TaSiAs [P4/nmm] by rev-vdW-DF2 -> net spin moment 0.0 μB per atom
Hg2O [P-1] by rVV10 -> mean atomic volume 20 Å³/atom
Mg3PdPt2 [P4/mmm, No. 123] by phonons alone in PBEsol, at 300 K -> electron MFP at 300 K 46.7 nm
NiAs-type niobium monosulfide by phonons alone in PBEsol, at 300 K -> electron MFP at 300 K 2.5 nm
Li15Cu8Sn6 [Fm-3m, No. 225] by r²SCAN -> mean atomic volume 16 Å³/atom
copper(I) chloride (CuCl) [P4_2/ncm, No. 138], temperature: 600, doping: 21 by scattering in proportion to the density of states in r2SCAN with spin-orbit coupling -> S (n-type, 10²¹ cm⁻³, 600 K, 1/τ ∝ DOS) 13 μV K⁻¹, Seebeck coefficient at 600 K and a hole concentration of 10²¹ cm⁻³ with a scattering rate proportional to the density of states 119 μV K⁻¹
NaAuSe [Pmma, No. 51] by r2SCAN+rVV10 -> net spin moment 0.0 μB per atom
Cs3Cu3P2 [R-3m, No. 166] by DD-r2SCANH with spin-orbit coupling -> calculated band gap 2.1 eV
BaMg2Sb2 [P-3m1, No. 164] by r2SCAN+rVV10 -> highest hole effective mass in any crystal direction 0.66 m0, energy separation between the highest and second-highest valence bands at the VBM k-point 0.00 eV, minimum interband spacing to the next-higher band over near-edge electron states 1.44 eV, smallest energy separation to the next band among states near the valence band maximum 0.00 eV, limited electron density-of-states effective mass 1.27 m0
TiTcRuSb [F-43m, No. 216] by r2SCAN+rVV10 -> formation energy 0.0 eV per atom
Na2RhGaH6 [Fm-3m] by HSE06 -> calculated band gap 0.0 eV
HfZrN2I2 [Pmm2, No. 25], temperature: 300, carriers: holes, doping: 19 by r²SCAN -> electronic relative permittivity εel provided to AMSET 5.7
CaPbPoTe [P4/mmm] by r2SCAN+rVV10 -> minimum optical vibrational frequency 20 cm^-1, wavenumber of the highest vibrational mode at the Brillouin zone center with TO–LO splitting 177 cm^-1
AgRhS2 [Fd-3m, No. 227] by r²SCAN -> electronic dielectric constant 22.03, minimum optical phonon frequency at q = 0 40 cm^-1, wavenumber of the highest vibrational mode at the Brillouin zone center with TO–LO splitting 320 cm^-1
Tm2Zn17 [R-3m] by PBEsol, Reuss's bound at 300 K -> BR (300 K, PBEsol) 90.6 GPa
Ta6Cu4Ga3 [P2_12_12_1, No. 19] by r2SCAN, from the Fermi surface -> direction-averaged plasma frequency 1.30 eV